Computed values

When Nb2CuAl3 (space group P63/mmc) is calculated with DFT (PBEsol), the ΔE_f is -0.4 eV atom⁻¹.

We ran DFT-LDA on NaHg2GaO4 (space group I-42m) and found that its V/N is 15 Å³/atom.